DFT results

Task: estimate the r2SCAN+rVV10 result for hexagonal As2Se7Si [No. 186].
Answer: mass density 4.60 g cm⁻³, E_compound − E_competing phases 266 meV atom⁻¹, atomization energy per atom 2.94 eV atom⁻¹ and D(E_F) 0.41 per eV per atom

Task: estimate the r2SCAN result for orthorhombic BeMgO2 [No. 31].
Answer: ΔH_f -2.94 eV atom⁻¹

Task: estimate the r2SCAN+rVV10 result for monoclinic AsBiS3 [No. 4].
Answer: mass density 4.95 g cm⁻³, E_compound − E_competing phases 39 meV atom⁻¹ and atomization energy per atom 3.24 eV atom⁻¹

Task: estimate the r2SCAN result for monoclinic K4LiN3Sn2 [No. 4].
Answer: maximum local moment m_max 0.33 Bohr magnetons, magnetisation μ_0M 0.00 T and min(E_non-FM) − E_FM -56 meV per magnetic atom